Simulation summary

Formula, System, Functional, Remark, Additional s electron count in the atom's sphere compared with its defect-free value
a-InZnO (In:Zn = 1:2), "In atom (with a share of the trapped electrons; neighbours O at 2.13, 2.25, 2.28 and 2.32 Å; nearest metal Zn at 2.62 Å; 4.24 Å from the defect) at interstitial H (charge -1; as a hydroxyl; nearest metals Zn at 2.5 Å, Zn at 2.5 Å, Zn at 2.6 Å, Zn at 2.6 Å and In at 2.7 Å)", r2SCAN, "a learned potential made the glass; it may ionize in a larger cell; metals trap two of the electrons, and in HSE06 such forms are almost never as stable as charge +1", 0.17
amorphous Ga-Zn oxide (Ga:Zn = 1:5), "Ga atom (with a share of the trapped electrons; neighbours O at 1.84, 1.89 and 1.95 Å; nearest metal Zn at 2.34 Å; 2.46 Å from the defect) at an O vacancy holding one H (charge -1; as H on metal; the missing O was bonded to 2 Ga and 1 Zn; nearest metals Ga at 1.7 Å, Zn at 1.8 Å, Ga at 2.5 Å, Zn at 3.1 Å and Zn at 3.3 Å)", r2SCAN, "a learned potential made the glass; metals trap two of the electrons, and in HSE06 such forms are almost never as stable as charge +1", 0.09
amorphous In-Ga-Zn oxide (In:Ga:Zn = 1:3:6), "Ga atom (with a share of the trapped electrons; neighbours O at 1.90, 1.92 and 1.92 Å; nearest metal Zn at 2.45 Å; 1.6 Å from the defect) at an O vacancy (charge 0; the missing O was bonded to 1 Ga and 2 Zn; nearest metals Zn at 1.6 Å, Ga at 1.6 Å, Zn at 2.2 Å, Zn at 2.6 Å and Ga at 3.3 Å)", r2SCAN, a learned potential made the glass, 0.10
amorphous InGaZnO₄ cooled from the melt at 270 K/ps, "Ga atom (with a share of the trapped electrons; neighbours O at 1.87, 1.89 and 1.96 Å; nearest metal In at 2.71 Å; 1.67 Å from the defect) at an O vacancy (charge 0; the missing O was bonded to 1 In and 2 Ga; nearest metals Ga at 1.7 Å, In at 2.0 Å, Ga at 2.1 Å, Ga at 3.0 Å and Zn at 3.3 Å)", r2SCAN, a learned potential made the glass, 0.08
a-InGaO (In:Ga = 1:1), "In atom (with a share of the trapped electrons; neighbours O at 2.02, 2.16, 2.38 and 2.53 Å; nearest metal In at 2.94 Å; 1.75 Å from the defect) at an O vacancy (charge 0; the missing O was bonded to 4 In; nearest metals In at 1.7 Å, In at 2.1 Å, In at 2.5 Å, In at 2.6 Å and Ga at 3.8 Å)", r2SCAN, a learned potential made the glass; includes a lasting rearrangement of the glass, 0.10
amorphous phase of In-Ga-Zn-O with 3:1:1 cation stoichiometry, "In atom (with a share of the trapped electrons; neighbours O at 2.04, 2.15, 2.19 and 2.53 Å; nearest metal Ga at 2.67 Å; 2.87 Å from the defect) at an O vacancy holding one H (charge -1; as H on metal; the missing O was bonded to 3 In and 1 Ga; nearest metals Ga at 1.7 Å, In at 2.4 Å, In at 2.6 Å, In at 2.9 Å and In at 3.4 Å)", r2SCAN, "a learned potential made the glass; it may ionize in a larger cell; metals trap two of the electrons, and in HSE06 such forms are almost never as stable as charge +1; includes a lasting rearrangement of the glass", 0.09
amorphous phase of In-Ga-Zn-O with 1:2:1 cation stoichiometry, "Ga atom (with a share of the trapped electrons; neighbours O at 1.87, 1.88 and 1.93 Å; nearest metal In at 2.56 Å; 4.06 Å from the defect) at interstitial H (charge -1; as a hydroxyl; nearest metals Zn at 2.3 Å, Ga at 2.4 Å, Zn at 2.9 Å, In at 2.9 Å and Ga at 3.0 Å)", r2SCAN, "a learned potential made the glass; metals trap two of the electrons, and in HSE06 such forms are almost never as stable as charge +1; includes a lasting rearrangement of the glass", 0.08
a-InZnO (In:Zn = 1:3), "In atom (with a share of the trapped electrons; neighbours O at 2.09, 2.22, 2.25 and 2.47 Å; nearest metal Zn at 2.91 Å; 3.88 Å from the defect) at an O vacancy holding one H (charge -1; as H on metal; the missing O was bonded to 1 In and 3 Zn; nearest metals Zn at 2.0 Å, Zn at 2.1 Å, Zn at 2.4 Å, In at 2.5 Å and Zn at 3.1 Å)", r2SCAN, "a learned potential made the glass; it may ionize in a larger cell; metals trap two of the electrons, and in HSE06 such forms are almost never as stable as charge +1; includes a lasting rearrangement of the glass", 0.20
a-GaZnO (Ga:Zn = 1:2), "Zn atom (with a share of the trapped electrons; neighbours O at 1.94 and 2.09 Å; nearest metal Zn at 2.36 Å; 2.7 Å from the defect) at interstitial H (charge -1; as a hydroxyl; nearest metals Zn at 2.4 Å, Ga at 2.4 Å, Zn at 2.4 Å, Zn at 2.7 Å and Zn at 2.7 Å)", r2SCAN, "a learned potential made the glass; metals trap two of the electrons, and in HSE06 such forms are almost never as stable as charge +1", 0.16
amorphous phase of In-Ga-Zn-O with 2:1:2 cation stoichiometry, "Ga atom (with a share of the trapped electrons; neighbours O at 1.86, 1.93 and 1.96 Å; nearest metal In at 2.70 Å; 1.8 Å from the defect) at an O vacancy (charge 0; the missing O was bonded to 3 In and 1 Ga; nearest metals Ga at 1.8 Å, In at 2.0 Å, In at 2.4 Å, In at 2.5 Å and Ga at 3.5 Å)", r2SCAN, a learned potential made the glass, 0.13
amorphous phase of In-Ga-Zn-O with 2:1:1 cation stoichiometry, "Zn atom (with a share of the trapped electrons; neighbours O at 1.88, 2.04 and 2.25 Å; nearest metal In at 2.86 Å; 1.59 Å from the defect) at an O vacancy (charge 0; the missing O was bonded to 2 In and 2 Zn; nearest metals Zn at 1.6 Å, In at 1.9 Å, In at 2.2 Å, Zn at 2.4 Å and In at 3.5 Å)", r2SCAN, a learned potential made the glass, 0.07
a-InGaO (In:Ga = 3:1), "In atom (with a share of the trapped electrons; neighbours O at 2.17, 2.25, 2.26, 2.28 and 2.42 Å; nearest metal In at 3.11 Å; 3.41 Å from the defect) at interstitial H (charge -1; as a hydroxyl; nearest metals In at 2.5 Å, In at 2.5 Å, In at 2.8 Å, In at 3.0 Å and In at 3.1 Å)", r2SCAN, "a learned potential made the glass; it may ionize in a larger cell; metals trap two of the electrons, and in HSE06 such forms are almost never as stable as charge +1; includes a lasting rearrangement of the glass", 0.08